{"compound": "geikielite (MgTiO3)", "space_group": "R-3", "method": "HSEsol", "highest phonon at Γ with LO-TO splitting [cm⁻¹]": 841}
{"compound": "zinc-blende InP", "space_group": "F-43m", "measured": "zone-centre LO phonon = 43 meV (zincblende)", "method": "PBE0", "highest phonon at Γ with LO-TO splitting [cm⁻¹]": 347, "LO phonon at Γ [cm⁻¹]": 347}
{"compound": "hexagonal B2Mg", "method": "optB86b-vdW", "remark": "the same as without the splitting, since it is a metal in optB86b-vdW", "highest phonon at Γ with LO-TO splitting [cm⁻¹]": 682}
{"compound": "trippkeite (As2CuO4)", "method": "r2SCAN+D4", "remark": "with HSE06's ε∞", "highest phonon at Γ with LO-TO splitting [cm⁻¹]": 787}